Computed values

chalcostibite CuSbS2 [Pnma], +1.6% (001) biaxial strain, out-of-plane dimension fixed
functional: DFT-PBE
electron effective mass: 0.43 m_e